According to HSE06 hybrid DFT, the (010) surface of Ta5Mo (Cmmm) (20.8 Å film) (remark: doubtful: it includes the strain energy of another functional's geometry) has a surface formation energy of 2.77 J m⁻².
According to HSE06 hybrid DFT, the Pd_Pt defect in tetragonal Zr-Pt-In compound ZrPtIn5 (P4/mmm) (on 1 of 4 sublattice sites) (remark: doubtful: it includes the strain energy of another functional's geometry) has a ΔE_sub of 0.09 eV.